Calculated properties

Formula & Space group & System & Method & Result \\
\hline
CrRh$_{2}$ (0001) surface & P6$_{3}$/mmc & d$_{slab}$ = 6.4 Å & PBEsol+DMFT & largest persistent d-electron local moment in the paramagnet 0.297 μB; max. d-shell μ$_{inst}$ 2.037 μB; quasiparticle mass enhancement 1.273 \\
CrZr$_{2}$TaC$_{4}$ & Cmmm & neutral carbon monovacancy (next to 1 Cr, 1 Ta and 4 Zr), supercell of 32 atoms & PBEsol+DMFT & largest persistent d-electron local moment in the paramagnet 2.144 μB; max. d-shell μ$_{inst}$ 2.722 μB \\
AlB2-type NbB2 & P6/mmm & - & PBEsol+DMFT & largest persistent d-electron local moment in the paramagnet 0.003 μB; max. d-shell μ$_{inst}$ 1.678 μB \\
inverse Heusler Fe$_{2}$CoGe & - & - & PBEsol+DMFT & largest persistent d-electron local moment in the paramagnet 2.488 μB; max. d-shell μ$_{inst}$ 2.705 μB \\